Calculated properties

crystal & symmetry & case & functional & volume [Å³/atom] \\
\hline
CuCd2GaSe4 & I-4 & -1.2% biaxial strain in the (110) plane & PBEsol & 24.2 \\
Cr$_3$Co$_4$Zn & R$\bar{3}$m & - & r2SCAN & 11.3 \\